Simulation summary

When the (001) surface plane of Mo-Al compound MoAl4 (No. 87) (10.5 Å slab) is calculated with HSE, the computed band gap is 0.0 eV.
When the (010) surface plane of barium lanthanum antimonide BaLa5Sb6 (No. 12) (6.9 Å slab) is calculated with GGA-PBEsol, the computed band gap is 0.0 eV.
We ran r²SCAN on Mg3Y3Pd2Au (P-62m) and found that its computed band gap is 0.0 eV.
We ran HSE on the (11-20) surface plane of cadmium mercury telluride CdHg3Te4 (No. 160) (11.5 Å slab) and found that its computed band gap is 1.2 eV.